DFT results

r2SCAN run on CuTaS3(001) (space group Pnma), terminated by 2 S, with Ta beneath finished: direction-averaged surface stress (tensile positive) = 0.5 N/m
PBE0 run on monoclinic hafnium(IV) oxide, Mg_{Hf}-Y_{Hf} pair (remark: the host may rearrange around Mg_Hf–Y_Hf(+2); the host may rearrange around Mg_Hf(+1); the host may rearrange around Y_Hf(+1)) finished: binding energy for Mg_{Hf}• + Y_{Hf}• -> (Mg_{Hf}–Y_{Hf})•• (positive = bound) = 0.78 eV
r2SCAN run on LiSrBS3 (space group Pnma), (010) surface, ending in half a plane of Li over S, from the bulk band edges finished: conduction band minimum below the vacuum level = 2.84 eV
r²SCAN with HSE06 band edges run on IrSiS (space group P21/c), point defect H_{i}, in the growth that favours it most (remark: further charges may be stable) finished: defect formation enthalpy with the Fermi energy at midgap = 1.71 eV
r²SCAN+rVV10 with HSE06 band edges run on C7H14N2O4 (space group P-1), point defect Cl_{O}, site 2i at 0.37 0.53 0.31 finished: number of unpaired electrons per defect of charge +1 = 0.00, number of unpaired electrons per defect of charge 0 = 1, number of unpaired electrons per defect of charge -1 = 0.00
r2SCAN run on Na2S2O6·2H2O(010) (space group Pnma), H-terminated, with H (out of NaH), O, Na (out of NaH) and 2 O beneath, from the bulk band edges finished: ionization potential = 5.67 eV
r²SCAN+U run on Ti15TaO32(201) (space group P-4m2), terminated by 8 O, with 8 Ti beneath finished: workfunction = 4.29 eV
r²SCAN+rVV10 run on GaAsS4 (space group P21/c) finished: shortest As–S bond length = 2.18 Å, shortest Ga–S bond length = 2.28 Å
HSE06 run on Zn3(AsO4)2·8H2O (space group C2/m) finished: calculated monolayer band gap = 5.59 eV
HSE06 run on hexagonal boron nitride, La diffusing interstitially, 3+ charge state finished: migration energy barrier Em parallel to the (0 0 1) plane = 0.17 eV
r2SCAN run on LaMgNi4 (space group F-43m), (111) surface, ending in half a plane of Mg over 3 Ni finished: workfunction = 3.72 eV
r²SCAN+rVV10 run on samarium tribromide (SmBr3) (space group Cmcm), (010) surface, Br-terminated, with 2 Br beneath finished: surface energy = 0.13 J/m²